- monoclinic In2GaAs3 (C2/m, No. 12), +2% biaxial strain parallel to (001): HSE06 theoretical band gap 0.00 eV
- wurtzite MgS (P63mc): HSE06 theoretical band gap 4.54 eV
- Sn4TiSSe9 (P3m1): HSE06 theoretical band gap 0.83 eV
- orthorhombic Y4GeBiSe2 (Imma, No. 74), pressure: 1.5 GPa: PBEsol theoretical band gap 0.00 eV
- monoclinic InAl3N3Sb (Cm, No. 8): WC theoretical band gap 0.00 eV
- tetragonal LaCoPtSi2 (P4/nmm, No. 129), ferromagnetic order: HSE06 theoretical band gap 0.00 eV
- rhombohedral graphite (C), uniaxial [0001] strain of +2%, laterally clamped: PBEsol theoretical band gap 0.00 eV [lab value: unstrained C (diamond, Fd-3m): band gap = 5.3 eV (298 K)]
- orthorhombic C2H3P (Cmc21, No. 36): RS-DDH+SOC theoretical band gap 6.19 eV
- CTe2 (P42/mnm), at 3 GPa: rev-vdW-DF2 theoretical band gap 0.33 eV
- orthorhombic SbNO (I212121, No. 24): HSE06 theoretical band gap 2.60 eV
- Sr2CaB2Se6 (C2/m): HSE06 theoretical band gap 2.21 eV
- monoclinic C16H10ZnN4S4 (C2, No. 5), +2% biaxial strain parallel to (010): r²SCAN+D3(BJ) theoretical band gap 2.88 eV
- orthorhombic Mn3P4 (Immm, No. 71): LDA theoretical band gap 0.00 eV
- CSe2 (P42/mnm), at 6 GPa: HSE06+D3 theoretical band gap 1.62 eV
- ZnB2SiO6 (R-3): DD-r²SCANH theoretical band gap 8.91 eV
- rhombohedral ordered In0.25Sc0.75N (R3m, No. 160), +3.6% biaxial strain parallel to (0001): evGW0@r²SCAN theoretical band gap 2.49 eV